Computed values

We ran DFT (LDA) on orthorhombic indium gallium antimonide InGaSb2 (C222) (remark: doubtful: it includes the strain energy of another functional's geometry) and found that its E_f is 0.01 eV per atom.